First-principles data

PBEsol run on ordered Mg₀.₅Zn₀.₅O (R3̄m), neutral O-site vacancy, supercell of 28 atoms finished: mean radial displacement of the defect's first coordination shell (positive outward) = -0.072 Å, largest host-atom relaxation distance = 0.241 Å
PBEsol run on BaAl₅O₉ (P6₃/mmc), S-for-O substitution (site 1 of 3), 1 out of 18 (remark: doubtful) finished: electronic DOS in a window of about ±0.4 eV centered on the Fermi energy = 0.356 states/eV per atom